DFT results

r2SCAN gives magnesium monoxide [Fm-3m, No. 225] (under (110)[1-10] shear, all other stress components relaxed) (remark: past the first instability in r2SCAN) a bond distance r_Mg–O (bond with the largest elongation, shear strain 17.5%) of 2.345 Å, a bond distance r_Mg–O (bond with the largest elongation, shear strain 21%) of 2.406 Å, a bond distance r_Mg–O (bond with the largest elongation, shear strain 24.5%) of 2.471 Å, a bond distance r_Mg–O (bond with the largest elongation, shear strain 28%) of 2.536 Å and a bond distance r_Mg–O (bond with the largest elongation, shear strain 31.5%) of 2.603 Å.